I/Nb(110) with 6.5 I atoms nm⁻² adsorbed on the originally clean surface, removal of one surface atom as Nb(g), 0.92 nm² slab cell; RPBE//r2SCAN+rVV10 (remark: not checked against measurements; an upper bound); ΔE_rem (minimum over sites found, any ligands supplied by the surface): 7.38 eV
gaseous GeH(SiH3), name: hydrido(silyl)germanium; binary-encounter-Bethe (BEB) theory on Hartree-Fock orbitals with an ωB97M-V threshold (remark: this method missed its lab check); maximum of the total ionization cross section σ_ion(E) for electron collisions: 9.21 Å²
O-precovered Ru(0001) (0.25 ML, hcp sites, 2×2), Cl atom (bonded to Nb; one of 2 alike) of intact adsorbed NbCl5, adsorbate coverage of 0.99 per nm²; PBEsol ΔSCF on r2SCAN+rVV10 geometries (remark: its lab check passed, but had no case like this); Cl 2p3/2 core-level binding energy (CLBE, Fermi-level reference, aligned to one measured peak): 197.66 eV
gas-phase dissociative ionization e⁻ + ScH(NEtMe)2 → ScH(NEtMe)⁺ + NEtMe + 2 e⁻; B2GP-PLYP-D3(BJ)//ωB97X-D3(BJ) (remark: not checked against measurements); Eth (thermochemical, 0 K): 9.43 eV
carbon substituting for silicon with added hydrogen close to the interface between HfO2 and Si(001), 3.2 Å deep in Si, interface 1, top HfO2/Si(001) interface; DFT-HSE06 (remark: one site in one model); integrated spin density in charge state 0: 1 μB; maximum Hirshfeld spin moment on a single atom (Si), charge state 0: 0.54 μB
interstitial H near the interface of pseudomorphic In0.5Ga0.5As on InP(001), 7.0 Å into the InP from interface 1, bonded to 1 P at charge +1, bonded to 1 In at charge -1; DFT-HSE06 (remark: one site in one model; its depth differs with its charge; this method missed its lab check); effective Hubbard correlation energy U of the defect at charge 0: -0.63 eV
TaP (I41md, #109), freestanding 1.14 nm (001) film, thickness: 8 atomic layers, termination: asymmetric (Ta on top), adsorbate: N (ordered, top side only), coverage: 9 atoms/nm²; RPBE on rescaled r2SCAN geometries (remark: not checked against measurements); nitrogen adsorption energy ΔE_ads per adatom (referenced to ½ N2, negative if favorable, without zero-point correction): -0.82 eV
amorphous oxide of In and Zn in the atomic ratio 2:1, In atom (bonded to 6 O at 2.07 to 2.34 Å), melt-quench model no. 6, without defects; HSE06 on r2SCAN geometries (remark: such values missed their lab check, which had only other elements; a learned potential made the glass); C_Q(¹¹⁵In): -256 MHz
MoS2 (P63/mmc, #194), 2H structure, (0001)[1-100] shear strain applied, other strain components free to relax; r2SCAN+rVV10; deformation energy (1.4% strain in shear): 0.2 meV per atom; deformation energy (2.4% strain in shear): 0.5 meV per atom; deformation energy (3% strain in shear): 0.7 meV per atom; deformation energy (3.5% strain in shear): 1.0 meV per atom; deformation energy (4.4% strain in shear): 1.5 meV per atom; deformation energy (5.2% strain in shear): 2.1 meV per atom
iodine transfer from adsorbed SiI3CH3 to the Si-terminated HfSi(210) surface (b < c < a setting) to form adsorbed SiI2CH3; optB88-vdW//rev-vdW-DF2 (remark: the same calculation in rev-vdW-DF2 missed its lab check; an adsorbate has partly split; it probably has a faster way to split; no saddle was found on the path; the top lies below the separated reactants or products); E_max(proposed path) − E(adsorbed reactant): -0.11 eV
monoclinic HfO2, C–Ca defect pair (C_{O}–Ca_{Hf}), charge 0, spin 1, on the O site with 3 Hf at a mean 2.08 Å, about C1 symmetry, nucleus: O with 3 Hf at 2.02 to 2.10 Å, 2.67 Å from the atom with the most spin; PBEsol on HSE06 geometries; isotropic hyperfine interaction with the oxygen-17 nucleus: -9.80 MHz; electron–nuclear dipolar coupling constant T for ¹⁷O (A∥ = A_iso + 2T): -4.32 MHz; spin density integrated over the atom's Voronoi cell: 0.060 electrons
aqueous conversion of [VF(OH)2(H2O)3] (octahedral, triplet) to [VF(OH)2(H2O)2] (trigonal bipyramidal, triplet), reaction balanced with liquid water; ωB97M-V/SMD//B3LYP-D4 with 12 explicit outer waters and a learned potential's vibrations (remark: not checked against measurements; unsure by about 10 kJ/mol); standard Gibbs energy change (ΔG°, 25 °C): 5.0 kJ/mol